{"compound": "Zr₃Cd intermetallic", "system": "film with its surfaces parallel to the (111) planes, t ≈ 8 Å, outermost Cd atoms replaced with Tl", "method": "PBE", "density of states within about 0.2 eV of the Fermi level [states/eV per atom]": 1.690}
{"compound": "Si₂CO₆", "space_group": "C2, no. 5", "system": "N(C), site fraction 1/4", "method": "LDA", "lattice constant a [Å]": 7.620, "lattice constant b [Å]": 4.816, "lattice constant c [Å]": 4.985, "mean distance from the doped site to its 4 nearest neighbours [Å]": 1.540, "change in volume per atom [%]": 1.786}
{"compound": "LaScCo2Te2", "space_group": "P-4m2", "method": "PBE", "density [g/cm³]": 7.278, "mean distance to the nearest neighbour [Å]": 2.720, "mean distance from Sc to its 4 nearest neighbours [Å]": 2.672, "mean distance from La to its 4 nearest neighbours [Å]": 2.817}
{"compound": "cadmium magnesium telluride (CdMgTe₂)", "space_group": "P3m1, no. 156", "system": "Cl(Te) (next to 1 Cd and 3 Mg), site fraction 1/18", "method": "r2SCAN", "calculated widest gap near the Fermi level [eV]": 1.641, "calculated gap between filled and empty levels [eV]": 0.000}
{"compound": "Ge₅Si₉", "space_group": "R3m, no. 160", "system": "Sn(Ge) (site 4 of 5), site fraction 1/15", "method": "PBEsol", "lattice constant a [Å]": 3.912, "lattice constant c [Å]": 67.07, "mean distance from the doped site to its 4 nearest neighbours [Å]": 2.548, "change in volume per atom [%]": 1.143}
{"compound": "Cd₂TeSe", "space_group": "Pmc2₁, no. 26", "method": "PBE", "remark": "doubtful: it includes the strain energy of another functional's geometry", "energy of mixing from CdTe and CdSe in the P63mc structure [meV/atom]": 8.443}
{"compound": "potassium yttrium tetrafluoride(112̄0) surface", "space_group": "R3̄m, no. 166", "system": "thickness t = 4.0 Å", "method": "PBE", "ionization energy [eV]": 7.85}
{"compound": "Mn₃Sn intermetallic", "space_group": "P6₃/mmc, no. 194", "system": "(0001) facet, thickness t = 6.5 Å", "method": "PBE", "largest spin moment on one atom [μB]": 2.528}
{"compound": "In₃GaSe₃S", "system": "atomically thin sheet", "method": "SCAN", "remark": "doubtful", "electron affinity [eV]": 4.43}
{"compound": "Fe4Te3S5", "space_group": "R3", "method": "PBEsol", "remark": "doubtful: it includes the strain energy of another functional's geometry", "energy of mixing from FeTe2 and FeS2 in the Pa-3 structure [meV/atom]": 117.3}
{"compound": "CsRbScInF₆", "space_group": "F4̄3m, no. 216", "method": "r2SCAN", "hole mass (harmonic mean over directions) [m_e]": 1.323}
{"compound": "Ge₂N₂O", "space_group": "Cmc2₁, no. 36", "method": "LDA", "remark": "doubtful: it includes the strain energy of another functional's geometry", "energy of formation [eV/atom]": -0.78}